{"formula": "AuCNS", "sg": "R3m", "xc": "DFT (PBEsol)", "calculated band gap E_g [eV]": 0.96}
{"formula": "magnesium tin selenide (MgSnSe2)", "sg": "P-3m1", "case": "with the lattice vectors of MgGeSe2", "xc": "WC", "remark": "doubtful: the gap is so narrow that the bands may be crossed or inverted", "calculated band gap E_g [eV]": 0.02}
{"formula": "lithium copper oxide (Li5CuO4)", "sg": "C2/m", "case": "under biaxial strain of -0.5% in the (100) plane", "xc": "LDA+U", "calculated band gap E_g [eV]": 1.06}
{"formula": "SnTiGe2O8", "sg": "Imm2", "xc": "mBJ", "calculated band gap E_g [eV]": 3.23}
{"formula": "antiperovskite Na3SeH", "xc": "r2SCAN meta-GGA", "calculated band gap E_g [eV]": 3.61}
{"formula": "NaHfZrN3", "sg": "C2/m", "xc": "DFT (PBEsol)", "calculated band gap E_g [eV]": 1.80}
{"formula": "Zn4BeS4Te", "sg": "R3m", "xc": "HSE06 hybrid DFT", "calculated band gap E_g [eV]": 1.26}
{"formula": "calcium aluminum germanide (CaAl2Ge2)", "sg": "C2/m", "xc": "DFT-LDA", "calculated band gap E_g [eV]": 0.00}
{"formula": "La2CrCoO6", "sg": "R-3", "xc": "DFT (PBEsol)", "calculated band gap E_g [eV]": 0.17}
{"formula": "CrNi5 intermetallic", "sg": "F-43m", "xc": "r2SCAN+rVV10", "remark": "not the ground state", "calculated band gap E_g [eV]": 0.00}
{"formula": "zinc-blende BeS", "sg": "F-43m", "xc": "TASK", "calculated band gap E_g [eV]": 4.35, "experiment": "band gap = 5.5 eV"}
{"formula": "tantalum molybdenum nitride (TaMo4N5)", "sg": "Amm2", "xc": "HSE06 hybrid DFT", "calculated band gap E_g [eV]": 0.00}